Compound; Symmetry; System; expt.; Functional; Result
K₂CaC₂O₆; R3̄m, rhombohedral; -; a = 5.38, c = 18.12 Å (bütschliite); vdW-DF-cx; "unit-cell parameter a 5.398 Å; cell parameter along the c axis 17.860 Å"
rock-salt europium telluride; Fm3̄m, cubic; -; formation enthalpy -389.9 kJ/mol; DFT (PBEsol); ΔH_f -1.7 eV per atom
V5Ge3; I4/mcm; -; -; revPBE; spin magnetic moment of V 0.00 μB
double perovskite barium yttrium tantalate; Fm3̄m, cubic; -; -; B3LYP; average volume per atom 15 Å³/atom
1T-zirconium diselenide; P3̄m1, trigonal; -; -; DFT (PBE); highest zone-center phonon frequency with LO-TO splitting 249 cm⁻¹
chalcopyrite lithium gallium telluride; I4̄2d, tetragonal; -; -; rVV10; average volume per atom 31 Å³/atom
Fe₄Bi₂O₉; Pbam, orthorhombic; r2SCAN+U relaxed structure; band gap 2.1 eV (approximate value); r2SCANh; calculated bandgap 3.0 eV
Pb₃BiP₃O₁₂; Cc, monoclinic; -; -; vdW-DF2; ΔH_f -2.0 eV per atom
D023 HfAl3; I4/mmm; -; -; HSE06 hybrid DFT; average volume per atom 17 Å³/atom
trigonal magnesium bismuthide; -; -; -; LAK; "C33 69.9 GPa; C44 10.2 GPa; C66 16.2 GPa"
cubic Laves phase LaAl2; Fd-3m; -; -; revPBE+D3; "C33 154 GPa; C44 46.8 GPa; C66 46.8 GPa"
Tl2Hg3Te4; C2/c; -; -; rev-vdW-DF2; ΔH_f -0.2 eV per atom